Calculated properties

r2SCAN predicts that the (0001) ZnAgLi3 surface (space group R3m) (remark: on the second side of (0001), N next to Li, H to Li and Zn) has a r2SCAN dissociative adsorption energy of NH3 (adjacent fragments) of -1.74 eV.